DFT results

crystal, space group, system, method, remark, result
amorphous InGaZnO4 bearing 6.9 OH groups per square nanometer, -, "surface O atom (bonded to H, Ga and Zn, and to Mo of the adsorbate; 0.3 Å below the adsorbate-free surface's top heavy atom) beside intact adsorbed MoO2Cl2, at a coverage of 0.86/nm²", r2SCAN+rVV10, "one small patch, and a learned potential made the glass; the surface is metastable, as it has a lower form; partly dissociated, with a bond stretched by over 18%; at best metastable, as a reacted form is lower; a bond of the surface opens", length of the O–H bond 0.97 angstrom; length of the O–Ga bond 2.02 angstrom; length of the O–Zn bond 2.19 angstrom; O(surface)-Mo(adsorbate) bond distance 2.27 angstrom
bare Ru(0001), -, "methoxo(methyl)bis(methylcyclopentadienyl)hafnium adsorbed on a full inhibitor layer of (dimethylamino)trimethylsilane (bound by SiMe3(NMe2) → SiC5H14N* + ½ H2; 1.9 per nm²), 1.57 nm² cell", optB88-vdW//r2SCAN+rVV10, not checked against measurements, molecular ΔE_ads (negative for binding) -0.85 eV
gaseous AlH2Br, -, name: bromodihydridoaluminium, ωB97M-V//ωB97X-D3(BJ), -, Al 3p weight in the excess-electron MO of the relaxed anion 62 %; Al 3s weight in the excess-electron MO of the relaxed anion 17 %; H 1s weight in the excess-electron MO of the relaxed anion 8 %; Br 4p weight in the excess-electron MO of the relaxed anion 7 %; added-electron orbital character not attributable to occupied free-atom shells (geometry-optimized anion) 6 %; root-mean-square (RMS) radius of the orbital occupied by the extra electron in the geometry-optimized anion 2.1 angstrom
single Re atom on unsupported graphene with one V_C point defect, -, -, HSE06+rVV10 on r2SCAN+rVV10 geometries, the same calculation in r2SCAN+rVV10 missed its lab check, "energy relative to an adatom on the pristine sheet at its deepest site -7.95 eV; transition-state energy for passing through the sheet, relative to an adatom on the pristine sheet -4.19 eV"
"loss of one O atom from adsorbed MoO2I to the Mo(110) surface, leaving MoOI* and O*", -, -, harmonic transition-state theory on rev-vdW-DF2, this method missed its lab check on barriers; a bond is so stretched that an adsorbate may be little more than its pieces; the saddle has no imaginary mode on a rigid slab; an earlier saddle may be higher, log10 k_fwd (s⁻¹) at 200 °C 9.7; log10 k_fwd (s⁻¹) at 300 °C 10.2; log10 k_fwd (s⁻¹) at 400 °C 10.6
6-atom bismuth cluster on the (0001) surface of titanium, -, most stable flat-lying geometry, GGA-PBEsol, the program warned about an electronic state; the slab's magnetism may be an artefact, minimum intra-cluster Bi-Bi bond length 3.35 angstrom; distance to the nearest surface Ti atom 2.83 angstrom; net Hirshfeld spin moment of the cluster 0.0 μ_B; cluster adhesion energy referenced to the unrelaxed gas-phase cluster in its supported shape (positive means bound) 18.43 eV
low quartz (O2Si), -, "C-Ge pair (CO–GeSi), charge -1, C1 symmetry, local vibrational mode: the only one, an asymmetric Si-C-Ge stretch, in a phonon gap", r²SCAN, "its lab check passed, but had no case like this", harmonic vibrational frequency shift on substituting ¹³C for the defect's ¹²C -25.8 cm^-1
pristine Cu(111), -, "reaction C6H6N* + NH3 → aniline + NH2* at a full inhibitor layer of aniline (bound by aniline → C6H6N* + ½ H2; 5.4 per nm²), surface cell area 1.48 nm²", rev-vdW-DF2//r2SCAN+rVV10, r2SCAN+rVV10 missed its lab check on layers' densities and losses; the reference surface relaxed to a lower form, "ETS − EIS, with the adsorbed state as initial state (IS) 0.78 eV; transition-state energy relative to the separated reactants 0.71 eV; energy change of reaction from isolated reactants to adsorbed products -0.26 eV; ΔE_rxn (separated reactants → separated products) 0.26 eV; E_des of the gaseous product 0.52 eV"
amorphous Si3N4 with 4.3 NH2 and 4.3 NH per nm², -, "reaction N-H* + HfCp2Me2 → N-Hf(C5H5)2Me* + CH4 (HfCp2Me2 = bis(cyclopentadienyl)dimethylhafnium) at a full inhibitor layer of acetylacetone (enol) (bound by Hacac + NH2* → C5H7O2* + NH3; 3.4 per nm²), less one molecule per cell,, 1.16 nm² cell, gas at 10 Pa", transition-state theory on optB88-vdW//r2SCAN+rVV10, not checked against measurements; its edge-sharing tetrahedra may be unusually reactive; one patch of a glass that a learned potential made; the slab has a lower form; with estimated vibrations, Arrhenius activation energy of the surface reaction starting from the adsorbed state at 250 °C 2.70 eV; log10 of the rate constant from the adsorbed state in s⁻¹ at 250 °C -15.1; log10(k_rev/s⁻¹) at 250 °C -2.7; log10 of the reactive uptake coefficient at 250 °C -24.0
interstitial H at the Σ3 (111)[1-10] symmetric tilt grain boundary in CsCl-type NiAl, -, solute coverage 1.76 atoms/nm², r²SCAN, -, "minimum H-Ni distance 1.59 angstrom; Bader charge of the H solute -0.56 e; grain boundary expansion relative to the clean boundary, measured along the boundary normal 0.04 angstrom"
amorphous Ta2O5 surface bearing 4.7 OH groups per nm², -, "reaction O-H* + Mo(NMe2)4 → O-Mo(NMe2)3* + HNMe2 (with further changes of bonds; Mo(NMe2)4 = tetrakis(dimethylamido)molybdenum), surface cell area 1.27 nm²", r2SCAN+rVV10, not checked against measurements; one patch of a glass that a learned potential made; other bonds change too; the path was followed in a higher electronic state; the slab has a lower form, energy change of reaction from isolated reactants to adsorbed products -3.54 eV; E_des of the gaseous product 0.93 eV
•Si≡C3 defect near the interface of SiO2 on polar-face 4H-SiC in model 3, -, "0.6 Å into the 4H-SiC from interface 1, the Si face, (0001), of 4H-SiC against SiO2, total charge 0, reaction: Si-H → bare Si + H in a nearby bond", r2SCAN + harmonic transition-state theory, one path at one site in one model; the bonds that change differ from those named; only H's modes are counted; no tunnelling; the same calculation in HSE06 missed its lab check, "hydrogen-to-deuterium isotope effect on the forward reaction rate at 125 °C 1.2; hydrogen-to-deuterium isotope effect on the forward reaction rate at 400 °C 1.2; kr,H/kr,D at 125 °C 1.6; kr,H/kr,D at 400 °C 1.5"
adsorbed CH3F on Ni/Si-terminated NiSi(111), -, -, rev-vdW-DF2, -, intramolecular C–H bond length of the adsorbed species 1.10 angstrom; intramolecular C–F bond length of the adsorbed species 1.41 angstrom
CdS, P63mc, "Be on Cd's site at the I2 stacking fault on (0001), charge state 0", PBEsol on r2SCAN geometries, not checked against measurements, "segregation energy at the site closest to the fault plane (negative = bound) -0.007 eV; E_seg at the most stable site near the fault, negative for binding -0.017 eV"
amorphous HfO2 surface bearing 6.7 OH groups per nm², -, "HfCl4 adsorbed on a full inhibitor layer of bis(dimethylamino)dimethylsilane (bound by SiMe2(NMe2)2 + H* → SiC4H12N* + C2H7N; 1.7 per nm²), less one molecule per cell,, surface cell area 1.19 nm²", ωB97M-V//r2SCAN+rVV10, not checked against measurements; one patch of a glass that a learned potential made, molecular ΔE_ads (negative for binding) -2.23 eV
amorphous In-Ga-Zn oxide (In:Ga:Zn = 1:1:4), -, "Zn atom (bonded to 4 O; 3.68 Å from the defect) at an O vacancy holding two H (charge +2; as one H on metal and a hydroxyl; the missing O was bonded to 1 Ga and 2 Zn; nearest metals Ga at 1.8 Å, Zn at 1.9 Å, Zn at 2.9 Å, Ga at 3.3 Å and Zn at 3.4 Å)", r²SCAN, such values missed their lab check; a learned potential made the glass, zinc-67 quadrupolar coupling C_Q 13.5 MHz; quadrupole asymmetry parameter η 0.84
O vacancy occupied by a single H atom in amorphous In-Ga-Zn-O (In:Ga:Zn = 4:1:1), -, "site neighbors: 3 × In and 1 × Ga, 3-site mean, Fermi level: CBM, references: ½O2, ½H2", HSE, a learned potential made the glass; not checked against measurements, energy required to form the defect in charge state +1 2.73 eV
diamond cubic Si, Fd-3m, "Al on Si's site next to interstitial O, in its lowest form at each charge", HSE, -, "charge-state transition level (+1/-1) referenced to the VBM 0.26 eV; pressure dependence of the (+1/-1) level above EV, d(ET − EV)/dP 24 meV/GPa; pressure coefficient of EC − ε(+1/-1) -42 meV/GPa"
gaseous Ti(SMe)4, -, name: tetrakis(methanethiolato)titanium, binary-encounter-Bethe (BEB) theory on Hartree-Fock orbitals with an ωB97M-V threshold, not checked against measurements; Hartree-Fock's electronic state may differ from DFT's, total ionization cross section at an incident electron energy of 10 eV 0.360 Å²; total ionization cross section at an incident electron energy of 12 eV 2.13 Å²; total ionization cross section at an incident electron energy of 15 eV 5.77 Å²; total ionization cross section at an incident electron energy of 20 eV 12.4 Å²; total ionization cross section at an incident electron energy of 30 eV 21.4 Å²; total ionization cross section at an incident electron energy of 50 eV 28.2 Å²
CaF2(111) surface, -, "reaction Ca* + 2 F* + NH3(g) → Ca vacancy + CaF2(NH3)(g) at a top Ca atom (originally bonded to 7 F), 1.52 nm² supercell", r2SCAN+rVV10, not checked against measurements, energy of the overall reaction per atom removed 5.59 eV
"hydroxylated monoclinic ZrO2(-111), with 4.5 bridging OH per nm²", -, "Mo atom (in ClMoO2; bonded to 2 O and Cl, and to 2 O of the surface) of the adsorbed product of the step O-H* + MoO2Cl2 → O-MoO2Cl* + HCl, coverage 0.75 per nm²", HSE06 ΔSCF on r2SCAN+rVV10 geometries, "its lab check passed, but had no case like this; its calibration, in a metal, may not carry over; the product may have lower forms; less sure, as electrons probably drifted into a level that the hole pulls down; functionals disagree widely; less sure for a transition metal in a compound", Mo 3d5/2 XPS binding energy referred to the vacuum level of the surface before adsorption and calibrated to a single measured peak 238.16 eV
scission of surface-bound Ir(CH2CHCH2)(CH2CCH2) into surface-bound Ir(CH2CHCH2) and CH2CCH2 on Ir(211), -, -, r2SCAN+rVV10//rev-vdW-DF2, this method puts whole depositions too far uphill, reaction energy at infinite separation of the adsorbed species -0.16 eV
gas-phase B(O)H fragmenting into BO and atomic hydrogen, -, -, ωB97M-V//ωB97X-D3(BJ), not checked against measurements, BDE at 0 K 4.85 eV
AsGa, -, Mg at an interstitial site (Mg(i)), r2SCAN with HSE06 band edges, a lower state may be missing, highest stable charge state 2 e; lowest stable charge state 0.00 e
the reaction Ti(C6H6)2(g) + 6 AlH(CH3)2(g) → TiAl(s) + 5 Al(CH3)3(g) + 3/2 C6H6(g), -, -, ωB97M(2) with measured sublimation enthalpies and rev-vdW-DF2's formation energy of the solid, the same calculation in ωB97M-V missed its lab check, enthalpy of reaction at 298 K -4.47 eV
wurtzite Ga0.75Sc0.25N with Lu on 4.17% of the cation sites, -, "stress-free, one quasi-random Ga34Sc12Lu2N48 cell", r2SCAN+rVV10, -, effective CN of N 3.9; mean bond distance of N to its bonded neighbours 1.986 angstrom
dissociative electron attachment to gas-phase FeBr(CO)2 producing FeBr(CO)⁻ and CO, -, -, r2SCAN-D4//ωB97X-D3(BJ), not checked against measurements; a ground state's spin is unsure, thermochemical onset at 0 K -0.42 eV
wet chemical oxidation of the Si-Ge bond in SiGe (cluster model SiH2(OH)-Ge(GeH3)3) by aqueous H2O2, -, "3 additional explicit water molecules, 1 M etchant, stepwise oxidation", LC-ωPBE-D3(BJ)/SMD//B3LYP-D4, this method missed its lab check; ωB97M-V's barriers for Ge and SiGe are far above those from measured etch rates, ΔG‡ at 25 °C (maximum rise in G from the reactants or any prior minimum) 105.5 kJ/mol; lg(k/s⁻¹) per bond from Eyring theory at 25 °C and c(etchant) = 1 mol/L -5.7
"N-doped 2H-WSe2 (P63/mmc, 6.25% of Se sites substituted, 2.0×10²¹ cm⁻³)", -, "bulk layered structure, periodically repeated neutral impurities, r2SCAN+rVV10 lattice of the pure host, spin-orbit coupling not included", HSE06 on r2SCAN+rVV10 geometries, not checked against measurements; its carriers are neither clearly free nor bound; the valence band edge is ill-defined, valence band edge shift due to doping (lowest split component) -0.441 eV; spectral weight of the lowest VBM-derived level 53 %; doping-induced shift of the second-lowest VBM-derived level 1.347 eV; spectral weight of the second-lowest sublevel of the split valence band edge 37 %
an isolated pair of neutral Ar and Ag atoms, -, "lowest electronic state found, relative to the separate atoms", scalar-relativistic CCSD(T), not checked against measurements, interatomic potential at 2.2 Å 1.107 eV; interatomic potential at 2.4 Å 0.557 eV; interatomic potential at 2.6 Å 0.286 eV; interatomic potential at 2.8 Å 0.146 eV; interatomic potential at 3 Å 0.070 eV
gaseous Ta(O)Me3⁻, -, "doublet, anion of: trimethyloxotantalum", ωB97X-D3(BJ), -, zero-point vibrational energy 2.856 eV
amorphous Ga-Zn oxide (Ga:Zn = 5:1), -, "Ga atom (bonded to 4 O; 3.33 Å from the defect) at an O vacancy (charge +2; the missing O was bonded to 3 Ga and 1 Zn; nearest metals Ga at 2.1 Å, Ga at 2.3 Å, Ga at 2.8 Å, Zn at 2.9 Å and Ga at 3.1 Å)", HSE06 on r2SCAN geometries, such values missed their lab check; a learned potential made the glass; includes a lasting rearrangement of the glass, ⁷¹Ga C_Q -13.5 MHz